{"compound": "short-circuited SrVO3(001)/Hf0.5Zr0.5O2(001)/SrVO3(001) capacitor with a polar Pca2_1 film and SrO-terminated electrodes", "system": "8 cation planes thick, ordered alloy, cubic perovskite SrVO3 strained to fit the film, abrupt single-domain model, polarization counted from cubic fluorite", "method": "PBEsol in Quantum ESPRESSO on r2SCAN+rVV10 geometries", "remark": "not checked against measurements; the electrode is strained by up to 6.8%; sensitive to spin", "through-thickness electric field in the film (positive along P, negative against it) [MV/cm]": 4.2}
{"compound": "(0001) surface of AlN with three fluorine atoms for every four outermost aluminum atoms", "system": "surface Al atom (bonded to 3 N and F; 1.8 Å below the adsorbate-free surface's top heavy atom) beside intact adsorbed HNMe2, areal coverage of 1.00 per square nanometer", "method": "r2SCAN on r2SCAN+rVV10 geometries", "remark": "the slab has an unscreened polarization field; a bond of the surface opens", "initial-state Bader charge of Al (no core hole) [e]": 2.42, "Bader charge on Al in the core-hole state, including the charge of the hole [e]": 2.69}
{"compound": "β-Si3N4(0001) slab terminated by 6.0 NH2 and 6.0 NH per square nanometer of surface", "system": "Ta atom (in a molecule with no bond to the surface; bonded to 5 N) of intact adsorbed Ta(NMe2)5, areal coverage of 0.67 per square nanometer", "method": "r2SCAN ΔSCF on r2SCAN+rVV10 geometries", "remark": "its lab check passed, but had no case like this; its calibration, in a metal, may not carry over; less sure for a transition metal in a compound", "Ta 4f7/2 core ionization energy (relative to the vacuum level of the surface with no adsorbate, calibrated using one experimental peak) [eV]": 28.63}
{"compound": "m-hafnia", "system": "Lu replacing Hf neighboring Sn replacing Hf, charge 0, spin 1/2, about C1 symmetry, nucleus: O with 1 Sn at 2.01 Å, 1 Hf at 2.10 Å, 1 O at 2.24 Å and 1 Lu at 2.39 Å, 2.24 Å from the atom with the most spin", "method": "DFT-HSE06", "PAW-sphere p spin population of the atom [electrons]": 0.324}
{"compound": "2×1-reconstructed Si(100) surface with each dimer atom capped by a single hydrogen atom", "system": "reaction Si-H* + Ti(C5Me5)(OMe)3 → Si-Ti(C5Me5)(OMe)2* + MeOH (ligand exchange on a hydrogen-ended surface), A_cell = 1.18 nm²", "method": "transition-state theory on rev-vdW-DF2//r2SCAN+rVV10", "remark": "not checked against measurements; the products lie above the transition state; the saddle may be that of another motion", "log10 of the first-order rate constant in s⁻¹ for barrier crossing from the adsorbed state at 100 °C": -3.7, "log10 of the first-order rate constant in s⁻¹ for barrier crossing from the adsorbed state at 200 °C": -0.2, "log10 of the first-order rate constant in s⁻¹ for barrier crossing from the adsorbed state at 300 °C": 2.1, "log10 of the first-order rate constant in s⁻¹ for barrier crossing from the adsorbed state at 400 °C": 3.6}
{"compound": "palladium silicide", "space_group": "P-62m, hexagonal", "system": "Cd replacing Pd, lowest-energy inequivalent site", "method": "DFT-r2SCAN", "net Bader charge of cadmium [e]": 0.54, "local magnetic moment on Cd [μ_B]": 0, "trace of the relaxation volume tensor [Å3]": 5.6, "closest Cd-Pd contact [Å]": 2.76, "closest Cd-Si contact [Å]": 2.77}
{"compound": "corundum (aluminum oxide)", "system": "Mg replacing Al neighboring interstitial Cu, +1 charge state, S = 1/2, symmetry close to C1", "method": "DFT-HSE06", "integrated spin density summed over all Al sites [electrons]": 0.00, "integrated spin density summed over all Cu sites [electrons]": 0.70, "integrated spin density summed over all Mg sites [electrons]": 0.00, "integrated spin density summed over all O sites [electrons]": 0.30}
{"compound": "wurtzite gallium nitride", "system": "Mn replacing Ga neighboring interstitial Li, lowest-energy structure taken separately for each charge", "method": "DD-r2SCAN", "remark": "not checked against measurements", "defect relaxation volume in charge state +1 at E_F = E_VBM [Å3]": 6.2, "trace of the relaxation volume tensor for q = +1, E_F at the CBM [Å3]": 12.2, "slope of defect formation energy vs. (001) biaxial tensile strain, charge state +1, Fermi level at VBM [meV/%]": -150, "lowest slope of formation energy vs. tensile strain among defect orientations, uniaxial stress along [100], charge +1, Fermi level at the valence band maximum [meV/%]": -91, "max ∂E_form/∂ε for [100] uniaxial stress, tension positive, maximum taken over orientations, charge state q = +1, ε_F = VBM [meV/%]": -19}
{"compound": "α-quartz SiO2", "space_group": "P3221", "system": "C on O's site next to Ga on Si's site, in its lowest form at each charge", "method": "DFT-r2SCAN", "remark": "the pair may not be bound; the supercell may bias an open shell's anisotropy; depends on the cell's size; not checked against measurements", "minimum principal component of the elastic dipole tensor, charge state -2, Fermi level at the valence band maximum (positive for expansion) [eV]": -13.6, "second-largest principal value of the elastic dipole tensor P_ij at q = -2 with the Fermi level at the valence band edge (positive sign for expansion) [eV]": 5.9, "largest eigenvalue of the defect force-dipole tensor at charge -2, with the Fermi level at the valence band edge (positive when the defect expands the lattice) [eV]": 8.0}
{"compound": "Hf3N4 deposition via 3 HfF4(g) + 6 (CH3)2NNH2(g) → Hf3N4(s) + 6 CH3NCH2(g) + 2 NH3(g) + 12 HF(g)", "method": "optB88-vdW//rev-vdW-DF2", "remark": "this method missed its lab check, putting depositions too far uphill", "ΔE_rxn (electronic) [eV]": 9.00, "free energy of reaction, ΔG_r, at 200 °C and a partial pressure of 1 bar for each gas [eV]": 0.80, "free energy of reaction, ΔG_r, at 300 °C and a partial pressure of 1 bar for each gas [eV]": -0.69, "free energy of reaction, ΔG_r, at 400 °C and a partial pressure of 1 bar for each gas [eV]": -2.21}
{"compound": "H3PO4/H3O⁺ pathway for Si–O cleavage of the SiO_xN_y model cluster Si(NH2)3-OSiH3 in water", "system": "3 more waters included explicitly, 1 mol dm⁻³ etchant with its components already associated, proceeds associatively", "method": "ωB97M-V/SMD//B3LYP-D4", "remark": "this method missed its lab check; probably overstates the barrier, as another protonated group would leave first", "gas-phase electronic contribution to ΔG‡ at 25 °C [kJ mol⁻¹]": 137.1, "solvation contribution to the Gibbs free energy of activation (implicit solvent, 25 °C) [kJ mol⁻¹]": -60.6, "zero-point correction to the Gibbs free energy barrier at 25 °C [kJ mol⁻¹]": -2.3, "finite-temperature enthalpy correction to the Gibbs free energy barrier (without ZPVE) at 25 °C [kJ mol⁻¹]": -2.7, "entropic component of the activation free energy (−TΔS, 25 °C) [kJ mol⁻¹]": 5.1}
{"compound": "reaction Ni(tmeda)* → Ni* + tmeda* on Al-terminated NiAl(100)", "system": "tmeda: tetramethylethylenediamine", "method": "rev-vdW-DF2", "breaking Ni-N bond distance at the TS [Å]": 2.91, "TS imaginary mode frequency with a frozen slab (absolute value) [cm-1]": 54, "q_ads(TS), net Bader charge [e]": -1.93, "ZPE difference between transition state and initial state [eV]": -0.06}
{"compound": "amorphous Ga-Zn oxide (Ga:Zn = 5:1)", "system": "O atom (bonded to 3 Ga; 3.97 Å from the defect) at two interstitial H from a split H2 (charge 0; as one H on metal and a hydroxyl; the metals nearest to either H are Ga at 1.6 Å, Ga at 2.4 Å, Ga at 2.5 Å, Zn at 2.8 Å and Ga at 3.0 Å)", "method": "DFT-r2SCAN", "remark": "not checked against measurements; a learned potential made the glass; with the core hole its sign may differ", "initial-state O 1s binding energy relative to the average for oxygen in the defect-free film [eV]": -0.06, "initial-state O 1s core-level shift (CLS) from the same atom's binding energy in the pristine structure [eV]": -0.07}
{"compound": "monoclinic ZrO2", "space_group": "P21/c", "system": "Ca on Zr's site next to Ti on Zr's site, charge -1, spin 1/2, about C1 symmetry, nucleus: O with 1 Ti at 1.86 Å, 1 Zr at 2.14 Å and 1 Ca at 2.56 Å, 2.17 Å from the atom with the most spin", "method": "DFT-HSE06", "remark": "this charge is never the stable one", "¹⁷O A-tensor eigenvalue of smallest magnitude [MHz]": 10.7, "intermediate-magnitude principal value of the ¹⁷O hyperfine tensor [MHz]": 12.7, "oxygen-17 hyperfine interaction tensor eigenvalue farthest from zero [MHz]": -176, "core contribution to the ¹⁷O Fermi contact term [MHz]": 55.0}
{"compound": "InGaZnO4 in a low-density amorphous state at 5.53 g/cm³", "system": "O atom (bonded to 1 In, 1 Ga and 1 Zn; 2.77 Å from the defect) at an O vacancy with one H 3.2 Å away (charge -1; as H on metal; the missing O was bonded to 3 In and 1 Ga; the metals nearest to the vacant site are Zn at 1.4 Å, In at 1.8 Å, In at 2.3 Å, Ga at 3.0 Å and Ga at 3.5 Å)", "method": "LAK on r2SCAN geometries", "remark": "such values missed their lab check; a learned potential made the glass; metals trap two of the electrons, and in HSE06 such forms are almost never as stable as charge +1; includes a lasting rearrangement of the glass; the sign means little, as η is near 1", "C_Q (e²qQ/h) of ¹⁷O [MHz]": -4.87}
{"compound": "ordered Hf0.5Zr0.5O2", "space_group": "Pc, monoclinic", "system": "Mg replacing Hf neighboring W replacing Hf, polar orthorhombic phase, Hf and Zr in alternate (001) planes, charge +1, spin 1/2, about C1 symmetry, nucleus: W with 7 O at 1.77 to 2.27 Å, part of the defect, 3.77 Å from the atom with the most spin", "method": "DFT-HSE06", "remark": "transition-metal guests' couplings missed their lab check; the PAW potential made test molecules' isotropic parts too large; the isotropic part lacks core polarization; in a test radical the isotropic part was over 25% off the all-electron value", "tungsten-183 isotropic HFCC [MHz]": -0.66}
{"compound": "4H-SiC", "space_group": "P63mc", "system": "Mg on Si's site next to Mg on Si's site, in its lowest form at each charge", "method": "DFT-r2SCAN", "remark": "the spin is unsure; not checked against measurements", "minimum principal component of the elastic dipole tensor, charge state +1, Fermi level at the valence band maximum (positive for expansion) [eV]": 18.8, "second-largest principal value of the elastic dipole tensor P_ij at q = +1 with the Fermi level at the valence band edge (positive sign for expansion) [eV]": 21.5, "largest eigenvalue of the defect force-dipole tensor at charge +1, with the Fermi level at the valence band edge (positive when the defect expands the lattice) [eV]": 23.0}
{"compound": "HCHO* → CH2* + O* step on the (111) facet of Rh precovered with 1.3 hfac per nm²", "system": "1.57 nm² cell, hfac: hexafluoroacetylacetonate", "method": "optB88-vdW//rev-vdW-DF2", "remark": "the same calculation in rev-vdW-DF2 missed its lab check on clean surfaces' barriers; any barrier to entering the layer is left out", "apparent activation energy relative to the gas-phase reactant [eV]": -0.13}
{"compound": "titanium nitride", "space_group": "Fm-3m, cubic", "system": "open step (edge ∥ [11-2]) on the (111) surface (N termination), unreconstructed monolayer-height step, vicinal (7 11 9), L = 13.4 Å, edge termination ranked second in PBEsol energy at midway μ, lowest-coordinated atom 2-fold N, no excess or deficit of atoms, the N atom having 4 neighbours inside 2.53 Å", "method": "DFT-PBEsol", "outward displacement from the bulk position normal to the vicinal surface [Å]": -0.21, "mean bond strain with respect to the bulk crystal [%]": -5.2}
{"compound": "substitutional P on the Zr site in amorphous Ru50Zr50", "system": "mean of the per-site values", "method": "PBEsol on r2SCAN geometries", "remark": "not checked against measurements; a learned potential made the glass; only 1 site gave a value", "substitutional defect formation energy (bulk P and bulk Zr reservoirs) [eV]": 0.16}
{"compound": "In-Zn-O in the amorphous phase (In:Zn at. ratio 2:1)", "system": "O atom (bonded to 2 In and 2 Zn; 2.76 Å from the defect) at an O vacancy holding two H (charge +2; as one H on metal and a hydroxyl; the missing O was bonded to 2 In and 2 Zn; nearest metals Zn at 2.2 Å, In at 2.2 Å, Zn at 2.3 Å, In at 2.6 Å and In at 2.9 Å)", "method": "DFT-r2SCAN", "remark": "such values missed their lab check; a learned potential made the glass; includes a lasting rearrangement of the glass", "C_Q (e²qQ/h) of ¹⁷O [MHz]": -3.02, "η_Q": 0.10}
{"compound": "zircon-type ZrSiO4", "system": "vacant O site neighboring a vacant O site, charge +1, spin 1/2, about C2v symmetry, nucleus: Zr with 7 O at 2.05 to 2.25 Å, 3.7 Å from the atom with the most spin, mean of 2 alike", "method": "r2SCAN on HSE06 geometries", "remark": "not checked against measurements", "⁹¹Zr quadrupole coupling constant C_Q [MHz]": -50.5}
{"compound": "amorphous In-Ga oxide (In:Ga = 1:2)", "system": "O atom (neighbours Ga at 1.80 Å (which has 4 O), Ga at 1.86 Å (5 O), In at 2.33 Å (6 O); 2.6 Å from the defect) at an O vacancy (charge 0; the missing O was bonded to 3 Ga; nearest metals Ga at 1.6 Å, Ga at 2.0 Å, Ga at 2.1 Å, In at 3.3 Å and Ga at 3.4 Å)", "method": "LAK ΔSCF on r2SCAN geometries", "remark": "not checked against measurements; a learned potential made the glass; includes a lasting rearrangement of the glass", "O 1s BE shift vs. mean O BE of the defect-free film [eV]": -0.29}
{"compound": "bare CoSi2(111), ending in a Si-Co-Si trilayer", "system": "Cl atom (bonded to Mo, and to Si of the surface; one of 2 alike) of intact adsorbed MoCl5, coverage 0.91 per nm²", "method": "PBEsol ΔSCF on r2SCAN+rVV10 geometries", "remark": "its lab check passed, but had no case like this; at best metastable, as a reacted form is lower", "Cl 2p3/2 core-level binding energy (CLBE, Fermi-level reference, aligned to one measured peak) [eV]": 198.97}
{"compound": "niobium disilicide", "space_group": "P6_222, hexagonal", "system": "Cu diffusion via vacancies, substitutional on the Si site, paired with V_Si", "method": "DFT-r2SCAN", "Bader charge on Cu in the most stable configuration [e]": -0.27, "magnetic moment of Cu in the lowest-energy state [μ_B]": 0, "defect relaxation volume in the ground state [Å3]": 0.2, "minimum Cu-Si distance in the ground state [Å]": 2.46, "minimum Cu-Nb distance in the ground state [Å]": 2.67}
{"compound": "MgZn7Se8", "space_group": "F-43m", "system": "Ir on Mg's site, an ordered alloy", "method": "DFT-r2SCAN", "remark": "this charge state isn't settled", "nearest-neighbour Ir–Se distance, charge state +1 [Å]": 2.41, "displacement of Ir from the lattice site in charge state +1 [Å]": 0.03}
{"compound": "electron-induced cleavage of a free Fe(CO)3(N2) molecule into neutral Fe(CO)2(N2), the CO⁺ fragment ion and 2 outgoing electrons", "method": "CCSD(T)//ωB97X-D3(BJ)", "remark": "not checked against measurements; some of this molecule's thresholds have a large triples correction; spin-contaminated; a ground state's spin is unsure", "thermochemical threshold at 0 K [eV]": 15.52}
{"compound": "the aqueous equilibrium [Zn(H2O)6]²⁺ + C6H18N4 ⇌ [Zn(C6H18N4)(H2O)2]²⁺ + 4 H2O", "system": "ligand, in any protonation state: triethylenetetramine", "method": "ωB97M-V/SMD//B3LYP-D4 with 12 explicit outer waters", "remark": "this method missed its lab check; the method's mean absolute error on like measurements is 2.5 log units", "log stability constant (log₁₀ K) at 25 °C": 16.8, "standard free energy of reaction (ΔG°_r, 25 °C) [kJ mol⁻¹]": -96.2}
{"compound": "Mn5 cluster adsorbed on clean ZrN(100)", "system": "most stable of the structures adsorbed flat", "method": "r2SCAN+rVV10", "minimum intra-cluster Mn-Mn bond length [Å]": 2.83, "minimum distance to surface N atoms [Å]": 2.09, "net Bader charge of the cluster [e]": 0.12, "Hirshfeld-partitioned net spin moment on the supported cluster [μ_B]": 5.1, "cluster–substrate binding energy excluding the relaxation of the detached cluster (positive = bound) [eV]": 9.84}
{"compound": "calcium fluoride", "space_group": "Fm-3m, cubic", "system": "Na replacing Ca neighboring Y replacing Ca, charge 0, atom: Y with 8 F at 2.22 to 2.30 Å, part of the defect", "method": "HSE06 ΔSCF on r2SCAN geometries", "remark": "such values missed their lab check, which had only other elements", "ΔE_B(Y 3d) relative to Y_Ca (q = +1) [eV]": -0.58}
{"compound": "Si0.5Ge0.5(100) with Si–OH and Ge–H on every dimer, alternating sides along the dimer row", "system": "surface O atom (bonded to H, and to Si of the adsorbate; donating an H bond to O; 0.3 Å above the adsorbate-free surface's top heavy atom) beside reacted SiHCl3 (split into Cl3HOSi (with OH from the slab, with no bond to the surface) and H (on Si)), areal coverage of 0.82 per square nanometer", "method": "r2SCAN+rVV10", "remark": "one random arrangement of the alloy; other products may be lower", "O-H bond distance [Å]": 0.99, "interatomic distance of the O-Si bond (substrate to adsorbate) [Å]": 1.60, "H···O distance of the donated hydrogen bond [Å]": 1.70}
{"compound": "bare W(110)", "system": "intact adsorbed AsH3, coverage 0.88 per nm²", "method": "r2SCAN on r2SCAN+rVV10 geometries", "remark": "at best metastable, as a reacted form is lower", "work function with the adsorbate present [eV]": 4.37}